First-principles data

When glassy Sb₁₆Si₁₆Se₆₈ is calculated with r2SCAN with HSE06's shift (remark: a learned potential made the glass; this method failed a lab check: Tauc gap, between like materials), the computed Tauc band gap is 1.710 eV. We ran r2SCAN with HSE06's shift on glassy 58SnO₂–27ZnO–15WO₃ (mol%) (remark: a learned potential made the glass) and found that its computed Tauc band gap is 3.067 eV and its refractive index at 633 nm is 2.068. We ran r2SCAN with HSE06's shift on glassy 29ZrO₂–28TiO₂–23SrO–20SiO₂ (mol%) (remark: a learned potential made the glass) and found that its computed Tauc band gap is 4.680 eV and its refractive index at 633 nm is 1.962. When glassy Hf₀.₈Si₀.₁₂Y₀.₀₈O₁.₁₀₆N₀.₅₇ is calculated with r2SCAN with HSE06's shift (remark: a learned potential made the glass), the computed Tauc band gap is 3.526 eV and the refractive index at 633 nm is 2.269. When glassy Sb₃₁Ge₂₉Te₂₇Se₁₃ is calculated with r2SCAN with HSE06's shift (remark: a learned potential made the glass; this method failed a lab check: Tauc gap, between like materials), the computed Tauc band gap is 0.426 eV. We ran r2SCAN with HSE06's shift on glassy 91.3HfO₂–6.2SiO₂–2.6Ta₂O₅ (mol%) (remark: a learned potential made the glass) and found that its computed Tauc band gap is 5.223 eV and its refractive index at 633 nm is 2.070. We ran r2SCAN with HSE06's shift on glassy 27.4B₂O₃–51.9SiO₂–20.7Al₂O₃ (mol%) (remark: a learned potential made the glass) and found that its computed Tauc band gap is 7.174 eV and its refractive index at 633 nm is 1.496. We ran r2SCAN with HSE06's shift on glassy As₄₆Si₂₁Se₃₃ (remark: a learned potential made the glass; this method failed a lab check: Tauc gap, between like materials) and found that its computed Tauc band gap is 1.607 eV. When glassy Ge₃₄Sb₂₃Te₂₂Se₂₁ is calculated with r2SCAN with HSE06's shift (remark: a learned potential made the glass; this method failed a lab check: Tauc gap, between like materials), the computed Tauc band gap is 0.354 eV. We ran r2SCAN with HSE06's shift on glassy 80.4ZrO₂–13.8SiO₂–5.8Al₂O₃ (mol%) (remark: a learned potential made the glass) and found that its computed Tauc band gap is 5.284 eV and its refractive index at 633 nm is 2.066. When glassy 44GeO₂–56TeO₂ (mol%) is calculated with r2SCAN with HSE06's shift (remark: a learned potential made the glass), the computed Tauc band gap is 3.919 eV and the refractive index at 633 nm is 1.997. We ran r2SCAN with HSE06's shift on glassy 88.3SiO₂–11.7Y₂O₃ (mol%) (remark: a learned potential made the glass) and found that its computed Tauc band gap is 6.784 eV and its refractive index at 633 nm is 1.576. When glassy Ge₁₆Se₈₄ is calculated with r2SCAN with HSE06's shift (remark: a learned potential made the glass; this method failed a lab check: Tauc gap, between like materials), the computed Tauc band gap is 1.638 eV. We ran r2SCAN with HSE06's shift on amorphous Si66Al17B17 oxynitride with 54% N (remark: a learned potential made the glass) and found that its computed Tauc band gap is 5.107 eV and its refractive index at 633 nm is 1.800. We ran r2SCAN with HSE06's shift on glassy Si₉Se₇₃Te₁₈ (remark: a learned potential made the glass; this method failed a lab check: Tauc gap, between like materials) and found that its computed Tauc band gap is 1.055 eV. We ran r2SCAN with HSE06's shift on glassy 31.1B₂O₃–48.5SiO₂–20.5P₂O₅ (mol%) (remark: a learned potential made the glass) and found that its computed Tauc band gap is 7.715 eV and its refractive index at 633 nm is 1.483. We ran r2SCAN with HSE06's shift on amorphous Si37B27Al24Zn12 oxide (remark: a learned potential made the glass) and found that its computed Tauc band gap is 5.656 eV and its refractive index at 633 nm is 1.545. When glassy 71.4TiO₂–20.5HfO₂–8.1Y₂O₃ (mol%) is calculated with r2SCAN with HSE06's shift (remark: a learned potential made the glass), the computed Tauc band gap is 4.214 eV and the refractive index at 633 nm is 2.300. We ran r2SCAN with HSE06's shift on glassy Hf₀.₃₇Zr₀.₃₃Al₀.₃O₁.₄₆₃N₀.₂₅₈ (remark: a learned potential made the glass) and found that its computed Tauc band gap is 4.162 eV and its refractive index at 633 nm is 2.140. When glassy 42.1La₂O₃–41.3SiO₂–16.7Al₂O₃ (mol%) is calculated with r2SCAN with HSE06's shift (remark: a learned potential made the glass), the computed Tauc band gap is 5.827 eV and the refractive index at 633 nm is 1.856. We ran r2SCAN with HSE06's shift on glassy Si₀.₅₇Mg₀.₄₃O₁.₀₁N₀.₃₇₃ (remark: a learned potential made the glass) and found that its computed Tauc band gap is 5.390 eV and its refractive index at 633 nm is 1.711. We ran r2SCAN with HSE06's shift on glassy 70.8SiO₂–12.4B₂O₃–16.9ZnO (mol%) (remark: a learned potential made the glass) and found that its computed Tauc band gap is 5.687 eV and its refractive index at 633 nm is 1.522. We ran r2SCAN with HSE06's shift on glassy 38.1Ta₂O₅–28.4SiO₂–11.2Al₂O₃–22.4TiO₂ (mol%) (remark: a learned potential made the glass) and found that its computed Tauc band gap is 4.535 eV and its refractive index at 633 nm is 1.931. When glassy Ge₁₅Te₅₅S₂₄Se₆ is calculated with r2SCAN with HSE06's shift (remark: a learned potential made the glass; this method failed a lab check: Tauc gap, between like materials), the computed Tauc band gap is 0.888 eV.